The (110) surface of MgNbOsGa (F-43m) (6.6 Å film) was studied in r2SCAN meta-GGA, where its work function equals 4.12 eV.
The (001) surface of ScHfNi (Pnma) (15.3 Å film) was studied in optB86b-vdW, where its work function equals 3.26 eV.